Simulation summary

Formula & Space group & Case & observed & Method & Remark & Specific surface energy [J m-2] \\
\hline
In5PAs4 & I-4m2 & (100) surface, 8.6 Å film & - & LDA & doubtful: it includes the strain energy of another functional's geometry & 0.65 \\
orthorhombic TiSi & Cmmm, orthorhombic & (010) surface, 10.5 Å film & - & GGA-PBE & - & 1.15 \\
BeZnS2 & R3m & (11-20) surface, 9.0 Å film & - & PET-OMat-S (machine-learned potential) & - & 0.38 \\
orthorhombic CaBi2 & Cmcm, orthorhombic & (001) surface, 11.3 Å film & - & rSCAN & doubtful: it includes the strain energy of another functional's geometry & 0.52 \\
orthorhombic AuIn4 & Ccce, orthorhombic & (110) surface, 5.7 Å film & - & GGA-PBEsol & doubtful: it includes the strain energy of another functional's geometry & 0.61 \\
Cu4TiS4 & I-42m & (001) surface, 5.3 Å film & - & GGA-PBE & - & 0.31 \\
C49 ZrSi2 & - & (001) surface, 9.1 Å film & - & LDA & doubtful: it includes the strain energy of another functional's geometry & 1.82 \\
tetragonal MgZnO2 & P4/mmm, tetragonal & (110) surface, 6.4 Å film & - & PBEsol+U & doubtful: it includes the strain energy of another functional's geometry & 1.08 \\
zinc-blende InN & - & (110) surface, 7.1 Å film & - & GGA-PBEsol & - & 1.44 \\
L12 TaCo3 & Pm-3m & (111) surface, 6.2 Å film & - & MS2 & doubtful: it includes the strain energy of another functional's geometry & 3.27 \\
trigonal ScGaAlN3 & P3m1, trigonal & (11-20) surface, 9.7 Å film & - & MACE-MPA-0+D3(BJ) (machine-learned potential) & - & 1.79 \\
MgO & - & (001) surface, 4.2 Å film & surface energy 1.15 J/m² (single crystal, (001) face, 298 K, in air, cleavage) & PBE+D3 & - & 1.36 \\
rhombohedral CsRbF2 & R-3m, rhombohedral & (11-20) surface, 4.2 Å film & - & PET-OMAD-S (machine-learned potential) & - & 0.23 \\
orthorhombic CoPd2Ni & Pmm2, orthorhombic & (110) surface, 4.3 Å film & - & MACE-MPA-0 (machine-learned potential) & - & 1.50 \\
rhombohedral ScInO3 & R-3, rhombohedral & (0001) surface, 9.6 Å film & - & GGA-PBEsol & - & 1.22 \\
hexagonal Pd2Si & P-62m, hexagonal & (10-10) surface, 22.6 Å film & - & MACE-MPA-0 (machine-learned potential) & - & 1.42 \\
CsCl-type ScAg & - & (110) surface, 7.2 Å film & - & GGA-PBEsol & - & 1.32 \\
cubic BaMg2Tl & Fm-3m, cubic & (110) surface, 10.8 Å film & - & GGA-PBEsol & - & 0.41 \\
Co & Fm-3m & (001) surface, 3.5 Å film & Co (Fm-3m): mean surface energy 2.282 J/m² (high temperature, near melting point) & revPBE & doubtful: it includes the strain energy of another functional's geometry & 2.68 \\
Cu & - & (111) surface, 8.3 Å film & Cu (Fm-3m): mean surface energy 1.72 J/m² (solid at melting point) & SevenNet-l3i5 (machine-learned potential) & - & 1.37 \\
orthorhombic IrCuAl2 & Cmme, orthorhombic & (110) surface, 4.3 Å film & - & rev-vdW-DF2 & doubtful: it includes the strain energy of another functional's geometry & 1.81 \\
hexagonal ZrMoN2 & P-6m2, hexagonal & (11-20) surface, 9.0 Å film & - & GGA-PBE & - & 1.44 \\
PtTe2 & P-3m1 & (10-10) surface, 10.5 Å film & - & GGA-PBEsol & - & 0.67 \\
alpha-Pt2Si & - & (101) surface, 9.8 Å film & - & GGA-PBE & - & 1.32 \\
Au2AgSn & Cmcm & (001) surface, 7.4 Å film & - & optB88-vdW & doubtful: it includes the strain energy of another functional's geometry & 0.59 \\
hexagonal MgAu2Al & P63/mmc, hexagonal & (10-10) surface, 11.5 Å film & - & r2SCAN+D3(BJ)-ATM & doubtful: it includes the strain energy of another functional's geometry & 1.61 \\
trigonal Si2CGe & P3m1, trigonal & (11-20) surface, 5.1 Å film & - & PET-OMAD-S (machine-learned potential) & - & 0.74 \\
WC-type NbN & P-6m2 & (11-20) surface, 8.8 Å film & - & SevenNet-0 (machine-learned potential) & - & 2.10 \\
monoclinic CoCu & P2/m, monoclinic & (001) surface, 22.3 Å film & - & GGA-PBEsol & - & 1.97 \\
CoNiGeSi & P21 & (001) surface, 9.1 Å film & - & GGA-PBE & doubtful: it includes the strain energy of another functional's geometry & 0.99 \\
rhombohedral Hg2SeTe & R3m, rhombohedral & (11-20) surface, 4.5 Å film & - & PBE+D3 & doubtful: it includes the strain energy of another functional's geometry & 0.35 \\
cubic MnCo & Pm-3m, cubic & (110) surface, 6.0 Å film & - & r²SCAN & doubtful: it includes the strain energy of another functional's geometry & 2.67 \\